* Ba$_6$N$_2$Te$_3$ (R-3c): r2SCAN+rVV10 linear pressure coefficient of E$_g$ -47.4 meV/GPa, theoretical dE_g/d ln V 1.71 eV, theoretical volume deformation potential of the minimum direct band gap 0.91 eV, bulk modulus under hydrostatic loading 36.1 GPa
* Mn7V5O16 (P21/c): r2SCAN+U energy above the convex hull 12 meV atom⁻¹, mass density 4.75 g cm⁻³